DFT results

| crystal | symmetry | functional | average electron effective mass [m0] |
|---|---|---|---|
| CaIrO6Zn2 | C2/c, no. 15 | r²SCAN | 3.40 |
| Cu2O4PrY | P-3m1, no. 164 | r²SCAN | 0.76 |
| AuK5O2Pd | P4/mmm, no. 123 | r²SCAN+rVV10 | 0.65 |
| As2P6Sr5 | C2/m, no. 12 | r²SCAN+rVV10 | 0.51 |
| KLaMo2O8 | P-3m1 | r²SCAN | 2.20 |
| F3MoO | Cm, no. 8 | r²SCAN+U+rVV10 | 6.60 |
| Pb2Rb2S3 | C2/c, no. 15 | r²SCAN+rVV10 | 0.59 |
| CrF3H6N2 | C2/m, no. 12 | r²SCAN+U+rVV10 | 1.60 |
| AgSnTe3Y | Cmcm, no. 63 | r²SCAN+rVV10 | 0.34 |
| BaFe2O4 | P6_322, no. 182 | r²SCAN+U | 12.00 |
| Ba3Bi2S4Te2 | R-3m, no. 166 | r²SCAN+rVV10 | 0.28 |
| C6H12CaO12S2 | P-1 | r²SCAN+rVV10 | 9.00 |